Calculated properties

We ran DFT-r2SCAN on Nb4Ag3 (space group P6/mmm) and found that its D(E) averaged from about 0.4 eV below to about 0.4 eV above E_F is 0.910 states/eV per atom. We ran SG4 on a silver dopant on a palladium site (AgPd) in PdNi3GeSi3 (space group R3) (1 in 4) and found that its D(E) averaged from about 0.4 eV below to about 0.4 eV above E_F is 0.418 states/eV per atom. We ran DFT-PBEsol on KHg4BiAs2 (space group P4mm) and found that its D(E) averaged from about 0.4 eV below to about 0.4 eV above E_F is 0.374 states/eV per atom. When AuAgBiSe3 (space group P21/m) is calculated with DFT-PBEsol, the D(E) averaged from about 0.4 eV below to about 0.4 eV above E_F is 0.393 states/eV per atom. We ran DFT-HSE06 on an antimony dopant on an iridium site (SbIr) (site 2 of 2) in FeIr3 (space group P4/mmm) (1 in 24) and found that its D(E) averaged from about 0.4 eV below to about 0.4 eV above E_F is 0.629 states/eV per atom, its DOS spin polarization near E_F is -2.89 % and its maximum site-projected spin moment is 3.629 μ_B. We ran DFT-HSE06 on β-Ti3Au (space group Pm-3n) (remark: doubtful: the average over energy may be far from the value at the Fermi level itself, and can even change the other way) and found that its D(E) averaged from about 0.4 eV below to about 0.4 eV above E_F is 0.620 states/eV per atom. We ran r²SCAN+SOC on a neutral vacancy on the tellurium sublattice (VTe) (site 2 of 5) in La2Te5 (space group Cmcm) (28-atom cell) and found that its D(E) averaged from about 0.4 eV below to about 0.4 eV above E_F is 0.287 states/eV per atom. We ran r²SCAN+rVV10 on a silver dopant on a copper site (AgCu) in Pt4Cu2Al9 (space group P-1) (1 in 4) and found that its D(E) averaged from about 0.4 eV below to about 0.4 eV above E_F is 0.201 states/eV per atom. When CoMg2In2 (space group P4/mmm) is calculated with mBEEF, the D(E) averaged from about 0.4 eV below to about 0.4 eV above E_F is 0.459 states/eV per atom. We ran r²SCAN+SOC on Mg2RuPt9 (space group P4/mmm) and found that its D(E) averaged from about 0.4 eV below to about 0.4 eV above E_F is 0.895 states/eV per atom. We ran DFT-HSE06 on a molybdenum dopant on a tungsten site (Mo_W) in WTi2VC4 (space group P-1) (1 in 4) and found that its D(E) averaged from about 0.4 eV below to about 0.4 eV above E_F is 0.293 states/eV per atom. We ran DFT-PBEsol on Zr3GeN (space group Cmcm) and found that its D(E) averaged from about 0.4 eV below to about 0.4 eV above E_F is 0.471 states/eV per atom. When neutral zinc on the copper site (ZnCu) (site 3 of 4) in Cu9ZnGa2 (space group P4/mmm) (48-atom cell) is calculated with r²SCAN+D3(BJ)-ATM+SOC, the D(E) averaged from about 0.4 eV below to about 0.4 eV above E_F is 0.269 states/eV per atom. When a strontium dopant on a barium site (SrBa) in Ba2AuSb (space group P4/mmm) (1 in 16) is calculated with DFT-HSE06, the D(E) averaged from about 0.4 eV below to about 0.4 eV above E_F is 0.271 states/eV per atom. We ran rVV10 on Ta2CrSe4Te2 (space group P3m1) (remark: not the ground state; doubtful) and found that its D(E) averaged from about 0.4 eV below to about 0.4 eV above E_F is 0.663 states/eV per atom. When a neutral N interstitial in Nb4AlB (space group P4/mcc) (24-atom cell) is calculated with HSEsol, the D(E) averaged from about 0.4 eV below to about 0.4 eV above E_F is 0.383 states/eV per atom.